First-principles data

Formula & Space group & Case & Method & Remark & Change in the rigid work of separation per N atom (from the pure crystal's) [eV] & Peak traction (in rigid separation, estimated at r2SCAN's peak opening) [GPa] & Relative change in the peak traction (from the pure crystal's, estimated at r2SCAN's peak opening) [%] \\
\hline
cobalt disilicide & Fm$\bar{3}$m, No. 225 & (111) cleavage with N replacing Si atoms at the fracture plane, fluorite-type structure, 2.05 N per nm² (1 per 4 primitive surface cells), charge-neutral cell, cleaved between atomic planes 1.53 Å apart, Si-terminated on both sides & r2SCAN+rVV10 on r2SCAN geometries & not checked against measurements; r2SCAN probably overstates the clean faces' magnetism & 0.01 & 32.5 & 2.1 \\